Within GFN1-xTB (tight binding), W₂Mo₂S₅Se₃ (Cm) is found to have a theoretical band-gap energy of 1.37 eV.
Within revTPSS, Au₂Cu₂InSn (I4mm) is found to have a theoretical band-gap energy of 0.00 eV.
Within DFT-HSE06, Zr₂Nb₃N₅ (R3̄m) is found to have a theoretical band-gap energy of 0.00 eV.
orthorhombic CaBr₂ (+0.5% uniaxial strain parallel to [010]) was studied in HSE06@PBE, where its theoretical band-gap energy equals 5.95 eV.
Within DFT-r2SCAN, RuPt (R3̄m) is found to have a theoretical band-gap energy of 0.00 eV.
Within DFT-r2SCAN, Sn2PbSi5 (Cmm2) (+2% biaxial strain in the (001) plane) is found to have a theoretical band-gap energy of 0.00 eV.
Hf3GeO8 (Cmmm) was studied in DFT-HSE06, where its theoretical band-gap energy equals 2.85 eV.
Within DFT-PBE, RuFe₃C₄ (R3) (sheared by +1.12% between the [112̄0] and [11̄00] axes) is found to have a theoretical band-gap energy of 0.22 eV.
Within DFT-PBE, Ga₂NP (Pm) is found to have a theoretical band-gap energy of 0.00 eV.
YTaO₄ (Imm2) was studied in DFT-PBEsol, where its theoretical band-gap energy equals 4.42 eV. Experimentally, YTaO4 (phase not stated) has an optical gap of 5.2 eV (luminescence excitation spectrum).
Within DFT-r2SCAN, ordered Si₀.₅Sn₀.₅ (Cm) (sheared by +3% between the [100] and [010] axes) is found to have a theoretical band-gap energy of 0.00 eV.
Within DFT (LDA), wurtzite AlAs (ε_biax = +1.5% in the (0001) plane) is found to have a theoretical band-gap energy of 1.44 eV. When unstrained AlAs (F-43m) is measured, the band gap is 2.13 eV (indirect).
Within HSE06@PBE, MgZnSe2 (Cm) (-1.6% biaxial strain in the (100) plane) is found to have a theoretical band-gap energy of 2.99 eV.
GeSi3 (P3m1) (+2.4% biaxial strain in the (0001) plane, other dimensions held) was studied in PBE0@PBE, where its theoretical band-gap energy equals 1.41 eV.
Pd₃Nb₂S₈ (Pbam) was studied in PBE0@PBE, where its theoretical band-gap energy equals 2.01 eV.
Within HSE06@PBE, ZnO (ε_biax = -0.75% in the (0001) plane) is found to have a theoretical band-gap energy of 2.45 eV. Experimentally, unstrained ZnO (P63mc) has a band gap of 3.4 eV (298 K).
Within DFT-r2SCAN, a two-dimensional crystal of LuCl₃ is found to have a theoretical band-gap energy of 5.87 eV.
Within DFT-HSE06, CdHgSSe (R3m) is found to have a theoretical band-gap energy of 0.78 eV.
Ca3Zr3Sn2C2 (P-4m2) was studied in RPBE, where its theoretical band-gap energy equals 0.00 eV.
TiReTe₄ (P6̄m2) (3 GPa) was studied in HSEsol, where its theoretical band-gap energy equals 0.00 eV.
LuAu (Pm3̄m) (at the lattice parameters of MgAu) was studied in DFT-PBEsol, where its theoretical band-gap energy equals 0.00 eV. When unstrained LuAu (CsCl type, Pm-3m) is measured, the band gap is 0 eV (a metal, no gap).
monoclinic HfO₂ (P2₁/c) was studied in WC, where its theoretical band-gap energy equals 3.94 eV. Measurements on it find a band gap of 5.7 eV (monoclinic).
Within HSEsol, NbTiO₄ (I4̄m2) is found to have a theoretical band-gap energy of 0.00 eV.
Within DFT-PBE, ordered Si₁.₅Sn₀.₅C (I4̄m2) (5 GPa) is found to have a theoretical band-gap energy of 0.00 eV.
calcite-type SrCO₃ (R3̄c) (under uniaxial strain of +3% in the [11̄00] direction, other dimensions fixed) was studied in HSE06@PBE, where its theoretical band-gap energy equals 6.43 eV.
ordered TiS₁.₅Se₀.₅ (Cm) (at the lattice parameters of Mo₂S₃Se) was studied in optB86b-vdW, where its theoretical band-gap energy equals 0.00 eV.
Within HSE06@PBE, K₂TaSbO₆ (P4/mmm) (4 GPa) is found to have a theoretical band-gap energy of 2.59 eV.
I-AuBr (I41/amd) (+1.5% biaxial strain in the (001) plane) was studied in r2SCAN+D4, where its theoretical band-gap energy equals 2.08 eV.
tetragonal BiOCl (P4/nmm) was studied in PBE+D3, where its theoretical band-gap energy equals 2.62 eV. When it is measured, the band gap is 3.19 eV (indirect).
Nb₃Te₄ (P6₃/m) (-3% uniaxial strain parallel to [11̄00]) was studied in DFT-PBE, where its theoretical band-gap energy equals 0.00 eV. In the lab, unstrained Nb3Te4 (Nb3Te4 type, P63/m) shows a band gap of 0 eV (a metal, no gap).
Within HSE06@PBE, ordered GaTe₀.₇₅Se₀.₂₅ (P3m1) (ε_biax = +0.75% in the (0001) plane) is found to have a theoretical band-gap energy of 0.48 eV.
As₂Se₃ (C2/m) (ε_biax = +1% in the (100) plane) was studied in HSE06@PBE, where its theoretical band-gap energy equals 0.96 eV. When unstrained As2Se3 (amorphous) is measured, the optical gap is 1.75 eV (approximate).